hexagonal ScIrSb (space group P-62m, no. 189) | GGA-PBEsol | ΔHf: -0.76 eV atom⁻¹
monoclinic CuSe2O5 (copper diselenite) (space group C2/c, no. 15), ε_biax = +1.5% in the (010) plane, all other strains zero | r2SCAN+D3(BJ) (remark: not the ground state) | mean distance to the closest neighbouring atom: 1.732 Å | shortest Se–X distance (X in the first shell): 1.676 Å | longest Se–neighbour distance in the first coordination sphere: 1.840 Å